Calculated properties

At the r2SCAN+rVV10 with HSE06 band edges level, a PdSe2/MoSSe van der Waals heterostructure (remark: this method failed a lab check: barrier for holes) shows a valence band offset of MoSSe with respect to PdSe2 of 0.363 eV.
According to r2SCAN+rVV10 with HSE06 band edges, InSe(0001) (P6_3/mmc) covered by V2MoO8(010) has a valence band offset of V2MoO8 with respect to InSe of -1.85 eV and a conduction band offset of V2MoO8 with respect to InSe of -1.02 eV.
According to r2SCAN+rVV10, a BaSiO3(001)/KDyS2(10-14) stack has a work of interfacial separation of 0.610 J m⁻², a shortest film–substrate distance of 2.19 Å and an interface dipole (ID) of -1.19 eV.
At the r2SCAN+rVV10 level, Ir(001) on rutile-structured SnO2(100) shows a separation between the metal and substrate slabs of 1.58 Å.
At the r2SCAN+rVV10 with HSE06 band edges level, Re(0001) on Na2Te(111) (remark: this method failed a lab check: a barrier's change between two metals on one substrate) shows a Schottky barrier Φ_n of -0.0128 eV and a Schottky barrier Φ_p of 2.73 eV.
At the r2SCAN+rVV10 level, Ag(111) on ZnTiO3(0001) (ilmenite structure) shows a separation between the metal and substrate slabs of 2.15 Å.
According to r2SCAN+rVV10, a MoP(10-10)/CoF2(110) stack has a shortest film–substrate distance of 1.89 Å and an interface dipole (ID) of -0.0934 eV.
At the r2SCAN+rVV10 level, R-3m CuRhO2(10-11) on C2/m Ga2O3(100), fit 2 shows a work of interfacial separation of 1.45 J m⁻², a shortest film–substrate distance of 1.92 Å and an interface dipole (ID) of 0.0851 eV.
At the r2SCAN level, AlGaAs2(001) covered by Al shows an interface energy of 0.785 J m⁻².
According to r2SCAN+rVV10, I-42m NiSi3P4(102) on P3121 AlAsO4(01-12) has a work of interfacial separation of 1.12 J m⁻², a shortest film–substrate distance of 1.57 Å and an interface dipole (ID) of -1.76 eV.
At the r2SCAN+rVV10 level, C2/m NbAs2(20-1) on Pnma TiSi(001) shows a work of interfacial separation of 2.08 J m⁻², a shortest film–substrate distance of 2.34 Å and a contact potential of 1.02 eV.
At the r2SCAN+rVV10 level, 1L MoSSe (Se side down) in contact with Ni(111) shows a work of separation without relaxation of 1.18 J m⁻², a sheet-to-surface distance of 2.28 Å, a work function Φ of the contact of 4.99 eV and a vacuum level (VL) shift due to the added sheet of 0.254 eV.
At the r2SCAN+rVV10 with HSE06 band edges level, Na2Se(111) covered by SrS(100) shows a valence band offset of SrS with respect to Na2Se of -0.134 eV and a conduction band offset of SrS with respect to Na2Se of 0.335 eV.
According to HSE06 with spin–orbit coupling, the interface of AlAs0.8125Sb0.1875 with In0.6875Ga0.3125As0.8125Sb0.1875, (001) orientation, at the in-plane lattice constant of InP has a conduction band offset of In0.6875Ga0.3125As0.8125Sb0.1875 with respect to AlAs0.8125Sb0.1875 of -0.687 eV, a valence band offset of AlAs0.8125Sb0.1875 with respect to In0.6875Ga0.3125As0.8125Sb0.1875 of -0.504 eV, a theoretical energy gap of AlAs0.8125Sb0.1875 of 1.49 eV and a theoretical energy gap of In0.6875Ga0.3125As0.8125Sb0.1875 of 0.301 eV.
According to r2SCAN+rVV10 with HSE06 band edges, BaPd(010) on Si2CN4(100) (remark: this method failed a lab check: a barrier's change between two metals on one substrate) has a Schottky barrier Φ_n of 3.03 eV and a Schottky barrier Φ_p of 2.74 eV.
According to r2SCAN+rVV10 with HSE06 band edges, Ge(111) covered by Ge4As2Te7(0001) has a valence band offset of Ge4As2Te7 with respect to Ge of 0.0149 eV.
At the r2SCAN+rVV10 level, a Nb3B4(001)/TaB(010) stack shows a work of interfacial separation of 7.94 J m⁻², a shortest film–substrate distance of 2.56 Å and a contact potential of -0.307 eV.
According to r2SCAN+rVV10, a BeSiN2(010)/Cu2ZnGeSe4(101) stack has a work of interfacial separation of 1.10 J m⁻², a shortest film–substrate distance of 1.93 Å and an interface dipole (ID) of -0.565 eV.
According to r2SCAN, GaSb(110) covered by WSi2 has an interface energy of 1.89 J m⁻².
At the r2SCAN+rVV10 with HSE06 band edges level, WS2(0001) covered by Sr3P2O8(0001) shows a valence band offset of Sr3P2O8 with respect to WS2 of -0.500 eV and a conduction band offset of Sr3P2O8 with respect to WS2 of 5.53 eV.
At the r2SCAN level, Ga2Ti6O in Fm-3m, No. 225 shows a formation energy from the elements of -0.9 eV per atom.
At the r2SCAN+rVV10 level, a Mg2Si(111)/CaF2(111) stack shows a work of interfacial separation of 0.464 J m⁻², a shortest film–substrate distance of 2.05 Å and an interface dipole (ID) of 1.15 eV.
At the r2SCAN+rVV10 level, P-3m1 CaMg2As2(10-11) on P63mc ZnO(10-10) shows a work of interfacial separation of 1.27 J m⁻², a shortest film–substrate distance of 1.94 Å and an interface dipole (ID) of -0.925 eV.
At the a dielectric-dependent hybrid with spin–orbit coupling level, the interface of NaSbO3 with KTaO3, (001) orientation, at the in-plane lattice constant of SrTiO3 shows a valence band offset of NaSbO3 with respect to KTaO3 of -0.515 eV, a theoretical energy gap of NaSbO3 of 3.32 eV and a theoretical energy gap of KTaO3 of 3.85 eV.